Calculated properties

Compound	Space group	Method	Average volume per atom [A^3/atom]
AgInSb	P4/nmm	AM05	24.7
Ti$_{4}$MoRu$_{3}$	P4/mmm	SevenNet-l3i5 (machine-learned potential)	15.0